Formula & Space group & Case & Method & Remark & Result \\
\hline
rhombohedral TiBaO$_3$ & R3m & Zn$_{i}$ defect & r2SCAN with HSE06 band edges & a lower state may be missing & zero-phonon line (ZPL) for hole capture at q = +1 3.54 eV; lattice reorganization energy λ (h⁺ capture, initial q = +1) 0.65 eV; avg. phonon energy (h⁺ capture at q = +1) 76 meV; lower-bound Huang-Rhys factor for capture of a hole by the defect with charge +1 8.6; classical barrier ΔE$_b$ for non-radiative hole capture in the +1 charge state 3.18 eV; emission FWHM at 300 K for hole capture in charge state +1 0.55 eV \\
ordered Mg$_{0.125}$Zn$_{0.875}$Se & F-43m & C$_{Zn}$ defect, ordered alloy, 24g site, 4 Se neighbours at a mean 2.46 Å & HSE06 hybrid DFT & - & zero-phonon line (ZPL) for hole capture at q = 0 1.56 eV; lattice reorganization energy λ (h⁺ capture, initial q = 0) 0.82 eV; avg. phonon energy (h⁺ capture at q = 0) 22 meV; lower-bound Huang-Rhys factor for capture of a hole by the defect with charge 0 37.8; classical barrier ΔE$_b$ for non-radiative hole capture in the 0 charge state 0.17 eV; emission peak energy for radiative hole capture in charge state 0 0.74 eV \\
cubic AlAs & - & Mn$_{i}$ defect & HSE06 hybrid DFT & a lower state may be missing; this method missed its lab check on levels & zero-phonon line (ZPL) for hole capture at q = +1 1.45 eV; lattice reorganization energy λ (h⁺ capture, initial q = +1) 0.42 eV; avg. phonon energy (h⁺ capture at q = +1) 33 meV; lower-bound Huang-Rhys factor for capture of a hole by the defect with charge +1 13.0; classical barrier ΔE$_b$ for non-radiative hole capture in the +1 charge state 0.62 eV; emission peak energy for radiative hole capture in charge state +1 1.03 eV \\
alpha-quartz GeO$_2$ & P3$_1$21 & Ni$_{i}$ defect & r2SCAN with HSE06 band edges & a lower state may be missing; an unsure finite-size correction & zero-phonon line (ZPL) for hole capture at q = +1 3.03 eV; lattice reorganization energy λ (h⁺ capture, initial q = +1) 1.33 eV; avg. phonon energy (h⁺ capture at q = +1) 51 meV; lower-bound Huang-Rhys factor for capture of a hole by the defect with charge +1 26.0; classical barrier ΔE$_b$ for non-radiative hole capture in the +1 charge state 0.54 eV; emission FWHM at 300 K for hole capture in charge state +1 0.71 eV \\
Mg3CdTe4 & P-43m & N on Te's site, an ordered alloy & r2SCAN+rVV10 with HSE06 band edges + a polaron self-interaction correction & this method missed its lab check on levels & zero-phonon energy for electron capture at a centre of charge 0 2.37 eV; Franck–Condon relaxation energy on electron trapping by the 0 charge state 0.44 eV; average phonon energy ⟨ħω⟩ for electron trapping at a defect of charge 0 20 meV; lower limit on the Huang–Rhys factor for electron capture by a center of charge 0 21.9; classical electron capture barrier ΔE$_b$ (initial charge 0) 2.11 eV; luminescence band width at 300 K for capture of an electron by the defect with charge 0 0.36 eV \\
Si$_2$CN$_4$ & Aea2 & Sn$_{C}$ defect & DD-RSH-CAM & - & zero-phonon energy for electron capture at a centre of charge 0 3.91 eV; Franck–Condon relaxation energy on electron trapping by the 0 charge state 1.53 eV; average phonon energy ⟨ħω⟩ for electron trapping at a defect of charge 0 64 meV; classical electron capture barrier ΔE$_b$ (initial charge 0) 0.93 eV; emission peak energy for radiative electron capture in charge state 0 2.38 eV; luminescence band width at 300 K for capture of an electron by the defect with charge 0 0.80 eV \\
cristobalite-like GeSe$_2$ & I-42d & Au$_{Ge}$ defect & HSE06 hybrid DFT & - & zero-phonon line (ZPL) for hole capture at q = -2 1.74 eV; lattice reorganization energy λ (h⁺ capture, initial q = -2) 0.27 eV; avg. phonon energy (h⁺ capture at q = -2) 24 meV; lower-bound Huang-Rhys factor for capture of a hole by the defect with charge -2 11.2; classical barrier ΔE$_b$ for non-radiative hole capture in the -2 charge state 2.02 eV; emission peak energy for radiative hole capture in charge state -2 1.48 eV \\
ordered In$_{0.25}$Al$_{0.75}$P & P-43m & Ge$_{P}$ defect, chemically ordered alloy & DD-RSH-CAM & this method missed its lab check on levels & zero-phonon energy for electron capture at a centre of charge 0 1.66 eV; Franck–Condon relaxation energy on electron trapping by the 0 charge state 0.33 eV; average phonon energy ⟨ħω⟩ for electron trapping at a defect of charge 0 31 meV; lower limit on the Huang–Rhys factor for electron capture by a center of charge 0 10.6; classical electron capture barrier ΔE$_b$ (initial charge 0) 1.33 eV; emission peak energy for radiative electron capture in charge state 0 1.33 eV \\